First-principles data

gas-phase reaction Se(NEtMe)2 → Se(NEtMe) + NEtMe / PBE0-D3(BJ) / Se-N internuclear distance to the outgoing ligand in the undissociated reactant: 1.835 Å / sum of Wiberg-Mayer bond orders to the leaving ligand: 0.92 / relaxed stretching force constant of the bond being broken: 262 N/m / total Bader charge of the departing ligand in the reactant complex: -0.37 e / De (frozen fragment geometries): 190 kJ/mol